Calculated properties

We ran r2SCAN+rVV10 on Sn4AsSe7 (Cm) and found that its area-normalized exfoliation energy is 26.2 meV/Å², its exfoliation energy per atom is 57 meV atom⁻¹, its Fermi-level DOS of the isolated layer is 0.23 per eV per atom, its work function difference ΔΦ between the two faces of the monolayer is 0.07 eV and its layer thickness z_max − z_min from atomic coordinates is 10.51 Å. When a Te-on-Sb antisite (Te_Sb) in BiSbTe3 (R3m) (in the growth that favours it most) is calculated with r2SCAN+rVV10 with HSE06 band edges, the defect formation enthalpy with the Fermi energy at midgap is 0.62 eV. We ran r2SCAN with HSE06 band edges on Zr replacing Tb (Zr_Tb) in Tb3CuSiSe7 (P63) and found that its non-4f unpaired-electron count for net charge +1 is 0.00, its non-4f unpaired-electron count for net charge 0 is 1 and its non-4f unpaired-electron count for net charge -1 is 2. We ran r2SCAN on the (001) surface of BeSe (P42/mnm) (outermost layer BeSe, subsurface BeSe) and found that its tensile surface stress τ averaged over in-plane directions is 0.1 N/m. When the (100) surface of YAu3Si2 (C2/m) (outermost layer Si, subsurface Au) is calculated with r2SCAN, the surface energy σ is 1.2 J m-2. We ran r2SCAN+rVV10 with HSE06 band edges on Ti replacing Zn (Ti_Zn) in ZnTe (F-43m) and found that its no. of unpaired electrons for defect charge +2 is 0.00, its no. of unpaired electrons for defect charge +1 is 1 and its no. of unpaired electrons for defect charge 0 is 2. We ran r2SCAN with HSE06 band edges on Zr replacing Sc (Zr_Sc) in SrSc2(SeO3)4 (P-1) (site 1e at 0.5 0.5 0, in the growth that favours it most) (remark: further charges may be stable) and found that its formation energy E_f of the defect with charge +1 for a Fermi level at the top of the valence band is -1.83 eV. We ran r2SCAN+U on the (001) surface of CrVO4-type VPO4 (outermost layer half a layer of V, subsurface O) and found that its surface energy σ is 1.1 J m-2. When the (10-2) surface of C9H4MnN2O4 (P21/c) (ending in OH over H, from the bulk band edges) is calculated with r2SCAN+rVV10, the conduction band minimum below the vacuum level is 2.7 eV. When the (10-1) surface of Sr2TmTaO6 (P21/c) (ending in O over O and O, from the bulk band edges) is calculated with HSE06 (remark: 4f levels left out), the VBM depth below vacuum is 7.0 eV. We ran r2SCAN with HSE06 band edges on a Se-site vacancy (V_Se) in SrCuScSe2S (Cmcm) (in the growth that favours it most) (remark: further charges may be stable) and found that its formation energy E_f of the defect with charge +2 for a Fermi level at the top of the valence band is 0.80 eV, its formation energy E_f of the defect with charge +1 for a Fermi level at the top of the valence band is 1.74 eV and its formation energy E_f of the defect with charge 0 for a Fermi level at the top of the valence band is 2.76 eV. When Ge on Si's site next to Ge on Si's site in alpha-quartz SiO2 (P3221) is calculated with r2SCAN, the metastable (0/−1) charge transition level above the VBM is 6.00 eV.